Calculated properties

InGaZnO4 (P2/m), Al on Zn's site next to N on O's site, Ga and Zn ordered in rows, charge +1, spin 1/2, on the O site with 2 Ga and 2 Zn at a mean 2.03 Å, about Cs symmetry, nucleus: Zn with 4 O at 1.93 to 2.03 Å, 2.55 Å from the atom with the most spin | DD-PBE0 on HSE06 geometries (remark: the isotropic part lacks core polarization) | isotropic part of the zinc-67 hyperfine coupling: -15.7 MHz | ⁶⁷Zn anisotropic hyperfine constant b (A∥ = a + 2b): 2.06 MHz
wurtzite ZnO (P63mc, #186), Sn_Zn-v_Zn pair, charge +2, spin 1, about Cs symmetry, nucleus: Zn with 4 O at 1.97 to 1.98 Å, 3.55 Å from the atom with the most spin, mean of 2 alike | r2SCAN on HSE06 geometries (remark: the isotropic part lacks core polarization) | isotropic part of the zinc-67 hyperfine coupling: -2.34 MHz | ⁶⁷Zn anisotropic hyperfine constant b (A∥ = a + 2b): 0.19 MHz